{"compound": "amorphous InGaZnO4 quenched at 270 K/ps", "system": "O atom (bonded to 3 In; 2.24 Å from the defect) at an O vacancy holding one H (charge -1; as H on metal; the missing O was bonded to 2 In and 1 Ga; nearest metals Zn at 1.7 Å, In at 2.0 Å, In at 2.5 Å, Zn at 3.0 Å and Ga at 3.5 Å)", "method": "r²SCAN", "remark": "not checked against measurements; a learned potential made the glass; it may ionize in a larger cell; metals trap two of the electrons, and in HSE06 such forms are almost never as stable as charge +1; without the cell's charged background, about 0.2 eV higher per unit of positive charge; with the core hole its sign may differ", "initial-state O 1s binding energy relative to the average for oxygen in the defect-free film [eV]": -0.10, "initial-state O 1s core-level shift (CLS) from the same atom's binding energy in the pristine structure [eV]": -0.08}